Within r2SCAN ΔSCF on HSE06 geometries, a Si atom (bonded to 1 H at 1.47 Å, 2 O at 1.62 to 1.76 Å and 1 Si at 2.31 Å; bonded to the added H; 0.2 Å into the Si from the interface) at interstitial H (charge +1; 0.5 Å into the amorphous SiO2 from the interface) in a stack of structural model 3 of SiO2 on (001)-oriented Si (remark: atoms' shifts narrowly missed their lab check; one small model of the interface; includes a wider rearrangement of the stack; the frozen core made Si's shifts 12% too large in test molecules) is found to have a BE(Si 2p) − mean BE(Si 2p inside defect-free Si) of 2.86 eV.